Computed values

TPSS run on Cs3CoBr5 [I4/mcm] finished: magnetic moment = 0.33 μB/atom
LAK run on CuGe2 [I4/mmm] finished: density of states within about 0.2 eV of the Fermi level = 0.379 states/eV per atom, mean Fermi velocity = 9.843 10⁵ m/s